Calculated properties

formula  system  theory  remark  trap depth Ec − Et (0/−2) [eV]
interstitial O in a non-crystalline In-Ga-Zn mixed oxide (In:Ga:Zn = 2:1:1 by moles of metal)  at a site where it rests at charge 0 as a peroxide ion, with O bonded to Ga at 2.05 Å, In at 2.49 Å, In at 2.60 Å, and O bonded to In at 2.15 Å, In at 2.21 Å  HSE06  a learned potential made the glass; not checked against measurements, and a related check on crystals missed; the RPA puts such levels lower in energy; one site in one model; includes a lasting rearrangement of the glass  0.74